DFT results

Pca2_1 Hf0.5Zr0.5O2(001) ferroelectric capacitor with Si-terminated MoSi2(001) electrodes under short-circuit boundary conditions, 8 cation planes thick, ordered alloy, tetragonal MoSi2 strained to fit the film, abrupt single-domain model, polarization counted from cubic fluorite, polarized from bottom to top, with one O moved from the film's outermost layer into the electrode at the bottom interface, one per 53 Å², neutral cell
functional: spin-polarized r²SCAN+rVV10 on geometries relaxed without spin
remark: not checked against measurements; an unfinished lab check has two electrodes in the wrong order
O transfer energy from the film into the electrode: 3.76 eV

(001)-oriented polar orthorhombic Hf0.5Zr0.5O2 film (space group Pca2_1) between two short-circuited CoAl(110) electrodes, 8 cation planes thick, ordered alloy, CsCl-type CoAl strained to fit the film, abrupt single-domain model, polarization counted from cubic fluorite, polarized from bottom to top, with one O moved from the film's outermost layer into the electrode at the top interface, one per 79 Å², neutral cell
functional: RPBE on r²SCAN+rVV10 geometries
remark: not checked against measurements; the electrode is strained by up to 6.9%; an unfinished lab check has two electrodes in the wrong order
O transfer energy from the film into the electrode: 2.98 eV

a shorted capacitor of polar (Pca21) Hf0.5Zr0.5O2 (001) between Ir(110) electrodes, 8 cation planes thick, ordered alloy, fcc Ir strained to fit the film, abrupt single-domain model, polarization counted from cubic fluorite, polarized from bottom to top, with one O moved from the film's outermost layer into the electrode at the bottom interface, one per 79 Å², neutral cell
functional: r²SCAN+rVV10
remark: not checked against measurements; an unfinished lab check has two electrodes in the wrong order
O transfer energy from the film into the electrode: 4.74 eV

a shorted capacitor of polar (Pca21) Hf0.5Zr0.5O2 (001) between RhAl(110) electrodes, 8 cation planes thick, ordered alloy, CsCl-type RhAl strained to fit the film, abrupt single-domain model, polarization counted from cubic fluorite, polarized from bottom to top, with one O moved from the film's outermost layer into the electrode at the bottom interface, one per 79 Å², neutral cell
functional: r²SCAN+rVV10
remark: not checked against measurements; an electrode reconstructed; an unfinished lab check has two electrodes in the wrong order
O transfer energy from the film into the electrode: 1.36 eV

Pca2_1 Hf0.5Zr0.5O2(001) ferroelectric capacitor with Si-terminated WSi2(001) electrodes under short-circuit boundary conditions, 8 cation planes thick, ordered alloy, tetragonal WSi2 strained to fit the film, abrupt single-domain model, polarization counted from cubic fluorite, polarized from bottom to top, with one O moved from the film's outermost layer into the electrode at the top interface, one per 53 Å², neutral cell
functional: PBEsol with a finer k-mesh on r²SCAN+rVV10 geometries
remark: not checked against measurements; an unfinished lab check has two electrodes in the wrong order
O transfer energy from the film into the electrode: 4.01 eV

MFM capacitor at V = 0 (film: Pca21 Hf0.5Zr0.5O2 (001), both electrodes: Pt (110)), 8 cation planes thick, ordered alloy, fcc Pt strained to fit the film, abrupt single-domain model, polarization counted from cubic fluorite, polarized from bottom to top, with one O moved from the film's outermost layer into the electrode at the bottom interface, one per 79 Å², neutral cell
functional: PBEsol with a finer k-mesh on r²SCAN+rVV10 geometries
remark: not checked against measurements; the electrode is strained by up to 5.7%; an electrode reconstructed; the defect is spread over several sites; an unfinished lab check has two electrodes in the wrong order
O transfer energy from the film into the electrode: 2.54 eV

a shorted capacitor of polar (Pca21) Hf0.5Zr0.5O2 (001) between Rh(110) electrodes, 8 cation planes thick, ordered alloy, fcc Rh strained to fit the film, abrupt single-domain model, polarization counted from cubic fluorite, polarized from bottom to top, with one O moved from the film's outermost layer into the electrode at the top interface, one per 79 Å², neutral cell
functional: LDA on r²SCAN+rVV10 geometries
remark: not checked against measurements; an unfinished lab check has two electrodes in the wrong order
O transfer energy from the film into the electrode: 3.44 eV

a shorted capacitor of polar (Pca21) Hf0.5Zr0.5O2 (001) between Mo(110) electrodes, 8 cation planes thick, ordered alloy, bcc Mo strained to fit the film, abrupt single-domain model, polarization counted from cubic fluorite, polarized from bottom to top, with one O moved from the film's outermost layer into the electrode at the top interface, one per 79 Å², neutral cell
functional: RPBE on r²SCAN+rVV10 geometries
remark: not checked against measurements; an unfinished lab check has two electrodes in the wrong order
O transfer energy from the film into the electrode: 2.72 eV

Pca2_1 Hf0.5Zr0.5O2(001) ferroelectric capacitor with Co-terminated CoSi2(001) electrodes under short-circuit boundary conditions, 8 cation planes thick, ordered alloy, fluorite-type CoSi2 strained to fit the film, abrupt single-domain model, polarization counted from cubic fluorite, polarized from bottom to top, with one O moved from the film's outermost layer into the electrode at the top interface, one per 53 Å², neutral cell
functional: PBEsol on r²SCAN+rVV10 geometries
remark: not checked against measurements; the electrode is strained by up to 5.1%; an unfinished lab check has two electrodes in the wrong order
O transfer energy from the film into the electrode: 3.31 eV

MFM capacitor at V = 0 (film: Pca21 Hf0.5Zr0.5O2 (001), both electrodes: W (110)), 8 cation planes thick, ordered alloy, bcc W strained to fit the film, abrupt single-domain model, polarization counted from cubic fluorite, polarized from bottom to top, with one O moved from the film's outermost layer into the electrode at the top interface, one per 79 Å², neutral cell
functional: r²SCAN+rVV10
remark: not checked against measurements; an unfinished lab check has two electrodes in the wrong order
O transfer energy from the film into the electrode: 3.31 eV

TaN/o-Hf0.5Zr0.5O2/TaN stack in short circuit ((001)-oriented Pca2_1 film, Ta-terminated (111) electrodes), 8 cation planes thick, ordered alloy, rock-salt TaN strained to fit the film, abrupt single-domain model, polarization counted from cubic fluorite, polarized from bottom to top, with one O moved from the film's outermost layer into the electrode at the bottom interface, one per 79 Å², neutral cell
functional: r²SCAN+rVV10
remark: not checked against measurements; an electrode reconstructed; the defect is spread over several sites; an unfinished lab check has two electrodes in the wrong order
O transfer energy from the film into the electrode: 0.59 eV

RuO2/o-Hf0.5Zr0.5O2/RuO2 stack in short circuit ((001)-oriented Pca2_1 film, O-terminated (100) electrodes), 8 cation planes thick, ordered alloy, rutile RuO2 strained to fit the film, abrupt single-domain model, polarization counted from cubic fluorite, polarized from bottom to top, with one O moved from the film's outermost layer into the electrode at the top interface, one per 79 Å², neutral cell
functional: PBEsol on r²SCAN+rVV10 geometries
remark: not checked against measurements; an energy is sensitive to spin; the moved atom left the layer that it was put in; the defect is spread over several sites; an unfinished lab check has two electrodes in the wrong order; the film became distorted at an interface
O transfer energy from the film into the electrode: 4.11 eV

(001)-oriented polar orthorhombic Hf0.5Zr0.5O2 film (space group Pca2_1) between two short-circuited RuAl(110) electrodes, 8 cation planes thick, ordered alloy, CsCl-type RuAl strained to fit the film, abrupt single-domain model, polarization counted from cubic fluorite, polarized from bottom to top, with one O moved from the film's outermost layer into the electrode at the bottom interface, one per 79 Å², neutral cell
functional: RPBE on r²SCAN+rVV10 geometries
remark: not checked against measurements; an unfinished lab check has two electrodes in the wrong order
O transfer energy from the film into the electrode: 2.50 eV